DFT results

When NH adsorbed on Ir(211) is calculated with rev-vdW-DF2, the q_Bader(ads) is -0.50 e, the change in work function due to adsorption of one adsorbate per 1.09 nm² is -0.36 eV and the highest harmonic vibrational frequency of the adsorbate is 3370 cm-1.
We ran rev-vdW-DF2 on Ta(NH2)Br3 adsorbed on (10-11)-oriented ε-TaN terminated by nitrogen atoms (remark: some starts fell apart, so it may be short-lived) and found that its q_Bader(ads) is -0.75 e, its change in work function due to adsorption of one adsorbate per 1.12 nm² is -0.08 eV and its highest harmonic vibrational frequency of the adsorbate is 3426 cm-1.
When (3-dimethylaminopropyl)dimethylindium adsorbed on amorphous InGaZnO4 with 6.9 OH per nm² (molecular adsorption, coverage 0.86 nm⁻²) is calculated with r2SCAN+rVV10 (remark: partly dissociated, with a bond stretched by over 18%; one small patch, and a learned potential made the glass; the surface is metastable, as it has a lower form; a bond of the surface opens), the total Bader charge summed over the adsorbate atoms, net of nuclear charge is 0.10 e and the ΔE_vac on adsorption is 0.00 eV.
When adsorbed SiHN(CH3)2 on Sc–Si-terminated ScSi(010) (lattice constants ordered c < a < b) is calculated with rev-vdW-DF2 (remark: the program warned about an electronic state), the q_Bader(ads) is -0.82 e, the change in work function due to adsorption of one adsorbate per 1.16 nm² is 0.09 eV and the highest harmonic vibrational frequency of the adsorbate is 3003 cm-1.